PBE0-D3(BJ) predicts that the gas-phase reaction Rh(MeCp)(chd) → Rh(chd) + MeCp (chd: 1,3-cyclohexadiene) has a minimum Rh-C distance to the leaving ligand in the reactant of 2.191 Å, a longest Rh-C contact to the leaving ligand before dissociation, in the reactant of 2.265 Å, a summed Wiberg-Mayer bond order to the departing ligand of 1.15, a total Bader charge of the departing ligand in the reactant complex of -0.25 e and a bond snapping energy (electronic, unrelaxed fragments) of 484 kJ/mol.